Compound  Space group  Case  Functional  Smallest-magnitude principal value of the ¹⁴N hyperfine tensor [MHz]  Principal component of A(¹⁴N) with the second-largest magnitude [MHz]  ¹⁴N hyperfine A-tensor eigenvalue with the largest absolute value [MHz]  Core contribution to A_iso(¹⁴N) [MHz]
wurtzite AlN  P63mc  Tc on Al's site, charge +2, spin 1, about C3v symmetry, nucleus: N with 1 Tc at 1.94 Å and 3 Al at 1.96 Å, 1.94 Å from the atom with the most spin  HSE06 hybrid DFT  0.92  0.92  -4.69  -2.29